- CuAu-ordered Ga$_{2}$AsP (P-4m2): first-order quasi-harmonic phonons in HSE06 (with r2SCAN's k-mesh correction) share of the positive part of the expansion at 300 K that modes with a negative Grüneisen parameter cancel, by HSE06 9 %
- In$_{2}$AsP (P-4m2): first-order quasi-harmonic phonons in HSE06 (with r2SCAN's k-mesh correction) share of the positive part of the expansion at 300 K that modes with a negative Grüneisen parameter cancel, by HSE06 20 %